crystal & symmetry & method & mean imaginary dielectric constant ε₂ due to interband transitions at wavelengths of 800 to 2500 nm \\
\hline
monoclinic V$_{2}$Ru & C2/m & r2SCAN meta-GGA & 49 \\